compound; space group; theory; theoretical energy band gap [eV]
PdB; P63/mmc; r2SCAN meta-GGA; 0.00
Lu2Cd(NO3)8; I-4; HSE06 hybrid DFT; 5.47